First-principles data

compound & case & functional & remark & forward barrier [eV] & reverse barrier [eV] & reaction energy (final less initial state) [eV] \\
\hline
AsGaIn≡As• near Al$_2$O$_3$ on As-terminated In$_{0.5}$Ga$_{0.5}$As(001) & 1.3 Å into the In0.5Ga0.5As from interface 1, the upper As-terminated (001) face of In0.5Ga0.5As against Al2O3, total charge 0, reaction: As-H + H′2 → As-H′ + HH′ & r²SCAN & one path at one site in one model; not checked against measurements & 2.14 & 1.68 & 0.46 \\